Computed values

We ran TASK on Hf₃TiC₂S₂ (P6̄m2) and found that its D(E) averaged from about 0.4 eV below to about 0.4 eV above EF is 0.221 states/eV per atom.